compound	system	method	maximum Hirshfeld spin population on a single methoxide ligand	Hirshfeld spin population on the dimethyl sulfide ligand
gaseous Zr(OMe)4(SMe2)⁺	doublet, cation of: (dimethyl sulfide)tetramethoxozirconium	ωB97X-D3(BJ)	0.24	0.74